When Na2PbMgF6 (R3) is calculated with r²SCAN, the mean Bader basin volume (Na) is 8.2 Å³, the mean Bader basin volume (Pb) is 22.0 Å³, the mean Bader basin volume (Mg) is 4.6 Å³ and the mean Bader basin volume (F) is 16.2 Å³.